ZrNbN2 (P4/mmm) by PBEsol → heat of formation -1.57 eV atom⁻¹
trigonal Al3 In1 N4 (P3m1), at 15 GPa by PBEsol → relative change in volume ΔV/V0 -6.962 %